{"formula": "clean (110) face of GaSb", "case": "reaction GaCl3(g) → GaCl2* + Cl* (dissociative adsorption; GaCl2 goes to the Sb atom and Cl to the Ga atom) at two bonded surface atoms (bare Ga and bare Sb), cell cross-section 1.58 nm² parallel to the surface", "xc": "r2SCAN+rVV10", "remark": "not checked against measurements", "pre-reaction adsorption energy, negative when bound [eV]": -2.09, "overall reaction energy, from the separated reactants to the product [eV]": -1.69}
{"formula": "Cl loss from SiHCl3* to give SiHCl2* and Cl* on the Si-terminated (112) facet of tetragonal-phase WSi2 already carrying 12.9 O adatoms per nm²", "case": "1.24 nm² of surface per periodic cell", "xc": "harmonic transition-state theory on RPBE//rev-vdW-DF2", "remark": "the surface itself rearranges; may include a further rebuilding of the surface; the barrier may be too low, as DFT didn't follow the whole path", "log10 of the reverse rate constant in s⁻¹ at 300 °C, per site at unit coverages": -1.7, "log10 of the probability of reaction per impinging gas molecule at 300 °C, provided the layer does not block it": -20.9}
{"formula": "polar orthorhombic (Pca21) HfO2 with N on 3.12% of the anion sites and compensating vacancies on 1.56% of the O sites", "case": "(001) film at 0% biaxial strain, Hf32O61N2 cell, lowest unconstrained path found for polarization reversal in 32 formula units", "xc": "r2SCAN+rVV10", "volume per cation at the transition state [Å³]": 33.24, "theoretical band gap (at the transition state) [eV]": 3.86}
{"formula": "wurtzite ZnO", "sg": "P63mc", "case": "Te on O's site, charge +1, spin 1/2, about C1 symmetry, nucleus: Zn with 3 O at 1.94 to 1.95 Å and 1 Te at 2.64 Å, 2.64 Å from the atom with the most spin", "xc": "HSE06", "remark": "the isotropic part lacks core polarization", "isotropic hyperfine coupling constant of ⁶⁷Zn [MHz]": -34.0, "axial hyperfine parameter b(⁶⁷Zn) (where A∥ = a + 2b) [MHz]": 6.25}
{"formula": "amorphous In-Ga-Zn oxide (In:Ga:Zn = 3:1:2)", "case": "O atom (bonded to 3 In and 1 Zn; 3.58 Å from the defect) at an O vacancy (charge 0; the missing O was bonded to 3 In and 1 Ga; nearest metals In at 1.5 Å, Ga at 1.8 Å, In at 2.3 Å, In at 2.4 Å and Zn at 3.0 Å)", "xc": "r2SCAN", "remark": "not checked against measurements; a learned potential made the glass; it may ionize in a larger cell; with the core hole its sign may differ", "initial-state contribution to the O 1s binding energy shift from the average over O atoms in the defect-free film [eV]": 0.20, "ΔEB(O 1s, initial state) with respect to the same site in the defect-free cell [eV]": -0.02}
{"formula": "Ag", "sg": "Fm-3m", "case": "Ag vacancy at the coherent twin boundary on (111), relative to its site in the bulk", "xc": "r2SCAN (VASP)", "remark": "not checked against measurements", "E_seg (hexagonal stacking, 0.0 Å from the fault midplane) [eV]": -0.001, "E_site at d = 2.4 Å from the fault center (cubic layer) [eV]": -0.001, "E_site at d = 4.8 Å from the fault center (cubic layer) [eV]": 0.002}
{"formula": "polar orthorhombic HfO2 (space group 29) with cation-site Sr at 6.25% and compensating O vacancies on 3.12% of the O sublattice", "case": "film orientation (001), biaxial strain -2%, one Hf30Sr2O62 SQS, switching path: uniform, polar ↔ spacer layer swap", "xc": "PBEsol", "remark": "not checked against measurements", "energy barrier for polarization reversal [meV per formula unit]": 78.0, "reaction energy of polarization switching, E_final − E_initial, without dopant rearrangement [meV per formula unit]": 65.6, "half of the polarisation reversal 2P_s along the c-axis [μC/cm2]": 52.1}
{"formula": "product complex of the gas-phase ligand exchange Ti(CH3)Cl3 + Al(N(CH3)2)3 → Ti(N(CH3)2)Cl3 + Al(N(CH3)2)2(CH3)", "case": "S = 0", "xc": "ωB97X-D3(BJ)", "Al–C separation for the bond created by the reaction [angstrom]": 1.95, "MBO of the Al–C bond that forms in the reaction": 1.15}
{"formula": "gas-phase dissociative ionization e⁻ + NbF5(OMe2) → NbF4(OMe2)⁺ + F + 2 e⁻", "xc": "r2SCAN-D4//ωB97X-D3(BJ)", "remark": "not checked against measurements", "thermodynamic energy threshold E_thr at 0 K [eV]": 12.38}
{"formula": "clean m-ZrO2(-111)", "case": "Cl atom (in Cl5W; bonded to W, and to Zr of the surface; one of 2 alike) of reacted WCl6 (split into Cl5W (on O and Zr) and Cl (on Zr)), coverage = 0.75/nm2", "xc": "r2SCAN ΔSCF on r2SCAN+rVV10 geometries", "remark": "not checked against measurements; other products may be lower; less sure, as electrons probably drifted into a level that the hole pulls down", "Cl 2p3/2 core-level shift (CLS) from the line of Cl bound to W in gas-phase WCl6 [eV]": -1.27, "Cl 2p3/2 core-level shift minus its initial-state part, relative to Cl bonded to W in gas-phase WCl6 [eV]": -0.96}
{"formula": "α-AlF3(01-12) at its sixfold site", "case": "reaction Al* + 3 F* + SiH4(g) → Al vacancy + AlHF2(g) + SiH3F(g) at a top Al atom (originally bonded to 6 F), 1.92 nm² cell", "xc": "rev-vdW-DF2//r2SCAN+rVV10", "remark": "r2SCAN+rVV10 missed its lab check on which materials etch", "net reaction energy per atom removed [eV]": 5.23}
{"formula": "Br-covered InP(110) at a coverage of 10.9 Br atoms/nm², starting from the clean surface", "case": "reaction Br(g) → Br(surface), simulation cell with a 1.47 nm² cross-section parallel to the surface", "xc": "HSE06//r2SCAN+rVV10", "remark": "r2SCAN+rVV10 missed its lab check on metals; a rebuilt layer, which a real surface needn't reach", "mean ΔE_rxn from zero up to this coverage [eV]": -2.32}